r2SCAN with HSE06 band edges run on YSeF [P21/m], Se vacancy, site 2e at 0.16 0.25 0.99 (remark: further charges may be stable) finished: number of unpaired electrons in the +2 charge state = 0.00, number of unpaired electrons in the +1 charge state = 1, number of unpaired electrons in the 0 charge state = 0.00